First-principles data

amorphous InGaZnO4 quenched at 270 K/ps, Zn atom (bonded to 4 O; 2.00 Å from the defect) at an O vacancy (charge +2; the missing O was bonded to 2 In and 1 Zn; nearest metals Zn at 2.0 Å, In at 2.5 Å, In at 2.6 Å, Zn at 2.8 Å and Zn at 3.0 Å) by LAK on r2SCAN geometries (remark: such values missed their lab check; a learned potential made the glass; includes a lasting rearrangement of the glass) -> quadrupole coupling C_Q of ⁶⁷Zn 12.3 MHz